Computed values

dissociative step Si2H6* → 2 SiH3* on the Si-terminated TaSi2(10-12) slab precovered to 6.5 I nm⁻², in-plane cell area 1.53 nm²
functional: optB88-vdW//rev-vdW-DF2
remark: the same calculation in rev-vdW-DF2 missed its lab check on clean surfaces' barriers; the surface itself rearranges; an adsorbed state may be short-lived; the layer rearranges into a higher form than its reference, and a lower one may exist; the search may have missed a lower arrangement of the layer; no saddle, and the path may rise further
barrier along the proposed path, relative to the adsorbed reactant: 1.87 eV

reaction Ni(iPr-dad)* → Ni* + iPr-dad* on Al-terminated Ni2Al3(10-11), iPr-dad: 1,4-diisopropyl-1,4-diazabutadiene
functional: rev-vdW-DF2
remark: this method missed its lab check; the barrier may be far too high, as the top wasn't joined to the reactant; no saddle, as the path falls straight to the products
barrier along the proposed path, relative to the adsorbed reactant: 0.55 eV

Mo–(CH3)3CN bond cleavage in Mo((CH3)3CN)(N(CH3)2)2*, giving Mo(N(CH3)2)2* and (CH3)3CN*, on Si-terminated Mo5Si3 (110)
functional: rev-vdW-DF2
remark: this method missed its lab check; no saddle was found on the path
barrier along the proposed path, relative to the adsorbed reactant: 0.39 eV

the reaction RuCl2(CO)3* → RuCl(CO)3* + Cl* on Al-terminated RuAl(100) precovered with 1.9 CH3CH(CH2)CH3 per nm², 1.07 nm² cell
functional: RPBE//rev-vdW-DF2
remark: it may split as it lands; no saddle was found on the path
barrier along the proposed path, relative to the adsorbed reactant: 0.25 eV

bond scission of adsorbed ZnCl2 that gives ZnCl* and Cl* on tungsten (110)
functional: rev-vdW-DF2
remark: this method missed its lab check; no saddle was found on the path
barrier along the proposed path, relative to the adsorbed reactant: 0.00 eV

bond scission in Co(CH2CHCH2)(CO)3* to give Co(CH2CHCH2)(CO)2* and CO* on Si-terminated CoSi2(111) with a pre-existing I adlayer of 6.1 atoms per nm², in-plane cell area 1.49 nm²
functional: optB88-vdW//rev-vdW-DF2
remark: the same calculation in rev-vdW-DF2 missed its lab check on clean surfaces' barriers; the barrier may be far too high, as the path may not begin at the reactant's lowest pose; the layer rearranges into a higher form than its reference, and a lower one may exist; the search may have missed a lower arrangement of the layer; no saddle was found on the path
barrier along the proposed path, relative to the adsorbed reactant: 1.16 eV
top of the proposed energy profile, with the gas-phase reactant as the zero of energy: 0.56 eV

Al(CH3)3* → Al(CH3)2* + CH3* on the (110) face of IrAl, Al/Ir-terminated, with 2.9 CH2CHCH2 nm⁻² preadsorbed, in-plane cell area 1.02 nm²
functional: optB88-vdW//rev-vdW-DF2
remark: the same calculation in rev-vdW-DF2 missed its lab check on clean surfaces' barriers; a bond is so stretched that an adsorbate may be little more than its pieces; an adsorbed state may be short-lived; it may split as it lands; no saddle, as the path falls straight to the products
barrier along the proposed path, relative to the adsorbed reactant: 0.10 eV

*Co(CO)3(NO) → *Co(CO)3 + *NO on CoAl(110) (Al/Co-terminated, Co precoverage 17.6 nm⁻²), in-plane cell area 0.91 nm²
functional: optB88-vdW//rev-vdW-DF2
remark: the same calculation in rev-vdW-DF2 missed its lab check on clean surfaces' barriers; it may split as it lands; no saddle was found on the path
barrier along the proposed path, relative to the adsorbed reactant: 0.73 eV

reaction Ir(C2H4)2(acac)* → Ir(CH3C(O)CC(CH3)O)(C2H4)2* + H* on Ir(111) precovered with 5.0 C2H5 per nm², 1.61 nm² cell, acac: acetylacetonate
functional: rev-vdW-DF2
remark: this method missed its lab check on clean surfaces' barriers; the barrier may be far too high, as the top wasn't joined to the reactant; no saddle, as the path falls straight to the products
barrier along the proposed path, relative to the adsorbed reactant: 2.47 eV